Within r2SCAN, LiYb₂In₃ (P3m1, no. 156) is found to have a density of 7.55 g/cm³, a cohesive energy of 2.60 eV/atom and a states at Fermi level of 0.97 per eV per atom.